## C in Fd3̄m, cubic
r2SCAN results
magnetization M: 0.0 Bohr magnetons per atom

## PtSiSb in Pbca, orthorhombic
r2SCAN results
κ_lat along the a axis at 300 K from the phonon Boltzmann equation in r2SCAN: 19.88 W m⁻¹ K⁻¹
κ_L along b at 300 K (r2SCAN, phonon BTE): 14.90 W m⁻¹ K⁻¹
lattice thermal conductivity κ_L in the c direction at 300 K from the phonon BTE with the r2SCAN functional: 11.51 W m⁻¹ K⁻¹
mean free path above which phonons carry half of the heat at 300 K (Boltzmann transport, r²SCAN): 117.6 nm
mean κ_lat at 300 K with no phonon–isotope scattering (r2SCAN phonon BTE): 15.62 W m⁻¹ K⁻¹
four-phonon contribution to the total scattering rate of heat-carrying phonons at 300 K (BTE, r2SCAN): 3.2 %

## Ti₃O₃N₂ in Cmcm, orthorhombic
r2SCAN results
electron DOS mass: 1.63 mₑ
hole DOS mass: 0.95 mₑ
closest approach in energy of the next band to the lowest conduction band in the vicinity of the CBM: 0.04 eV
m*_e along the lightest axis: 0.50 mₑ
electron effective mass in the heaviest direction: 3.68 mₑ
energy of the lowest opposite-spin conduction state above the conduction band minimum: 0.00 eV

## BaIn3Sn2 in C2/m
r2SCAN+rVV10 results
ΔH_f: -0.4 eV atom⁻¹